Calculated properties

According to ωB97M-V//ωB97X-D3(BJ), gaseous BMePh (name: methyl(phenyl)boron) (remark: not checked against measurements; a ground state's spin is unsure) has an adiabatic EA of 0.48 eV.

According to RPBE on rescaled r2SCAN geometries, a free-standing 0.42 nm thick (110) film of OsSi (space group Pm-3m) (2 atomic layers, 300 K, current along [001]) (remark: not checked against measurements) has a ballistic conductance normalised to width of 5.70 G₀/nm, an area-specific ballistic conductance G_bal/A of 1.05 ×10¹⁵ S/m², a specific ballistic conductance (G/A) divided by its bulk value of 2.30 and a ratio of electrical conductivity to that of the bulk for a common constant relaxation time of 0.879.